First-principles data

| Formula | Case | Functional | Remark | Most negative segregation energy among the sites, from the most stable site in bulk W (negative = attractive) [eV] |
|---|---|---|---|---|
| O-decorated Σ3 (112)[1$\bar{1}$0] coherent twin boundary of bcc W | 1.36 solutes per nm² of boundary | PBEsol | the same calculation in r2SCAN missed its lab check | -1.67 |